With r2SCAN+D3(BJ), we obtain for stibnite Sb2S3 (biaxially strained by +1.5% in the (100) plane) a mh* (harmonic average over directions) of 0.616 m₀, an E_strained − E_unstrained of 2.745 meV per atom and an average in-plane stress (tensile positive) of 1.218 GPa.
Calculations on C8H18N2O4 (space group C2/m) (at 1 GPa) with GLLB-SC (remark: doubtful) yield a mh* (harmonic average over directions) of 3.875 m₀.
With r2SCAN, we obtain for trigonal Zn4S2SeTe (space group P3m1, #156) (ε_[0001] = +1%, uniaxial) a mh* (harmonic average over directions) of 0.324 m₀, an E_strained − E_unstrained of 0.774 meV per atom and a uniaxial tensile stress (negative in compression) of 1.140 GPa.
Calculations on trigonal K2NaTa3O9 (space group P-3m1, #164) with r2SCAN (remark: doubtful) yield a mh* (harmonic average over directions) of 1.509 m₀.
Calculations on tetragonal Li2AlH5 (space group P4/mmm, #123) with optB88-vdW yield a mh* (harmonic average over directions) of 0.867 m₀.
With PBEsol, we obtain for tetragonal Ba2MoWO8 (space group I-4, #82) (remark: doubtful) a mh* (harmonic average over directions) of 2.935 m₀.
With LDA, we obtain for orthorhombic Rb2Pt3S4 (space group Fmmm, #69) a mh* (harmonic average over directions) of 0.966 m₀.
With LDA, we obtain for Zr3Pt4As4 (space group I-42m) (remark: doubtful: the gap is so narrow that the bands may be inverted) a mh* (harmonic average over directions) of 0.215 m₀.
With vdW-DF3-opt2, we obtain for monoclinic C10H2F2O2S2 (space group C2/c, #15) a mh* (harmonic average over directions) of 4.720 m₀.
With PBEsol, we obtain for rhombohedral MgCd2ZnTe4 (space group R3m, #160) (biaxially strained by -0.75% in the (0001) plane) a mh* (harmonic average over directions) of 0.225 m₀, an E_strained − E_unstrained of 0.954 meV per atom and an average in-plane stress (tensile positive) of -0.558 GPa.
Calculations on orthorhombic ZnHF (space group Pmn21, #31) with r2SCAN yield a mh* (harmonic average over directions) of 0.583 m₀ and a median energy of optical transitions of 6.833 eV.
With PBEsol, we obtain for monoclinic Bi2WO6 (space group C2/m, #12) (biaxially strained by -2% in the (100) plane) a mh* (harmonic average over directions) of 1.944 m₀, an E_strained − E_unstrained of 9.785 meV per atom and an average in-plane stress (tensile positive) of -5.569 GPa.
Calculations on triclinic C18H12Br4 (space group P-1, #2) with TM yield a mh* (harmonic average over directions) of 0.572 m₀.
Calculations on monoclinic AgCrP2S6 (space group P2/c, #13) (ε_[001] = -2.4%, uniaxial) with rev-vdW-DF2 (remark: not the ground state) yield a mh* (harmonic average over directions) of 1.829 m₀, a largest local magnetic moment (spin contribution) of 2.783 Bohr magnetons, an E_strained − E_unstrained of 3.638 meV per atom and a uniaxial tensile stress (negative in compression) of -2.352 GPa.
Calculations on tetragonal Ca4PSe2Cl (space group I4/mmm, #139) with SCAN+rVV10 (remark: doubtful) yield a mh* (harmonic average over directions) of 0.673 m₀.
With PBEsol+D3, we obtain for cubic Xe (space group Fm-3m, #225) (remark: doubtful) a mh* (harmonic average over directions) of 1.174 m₀.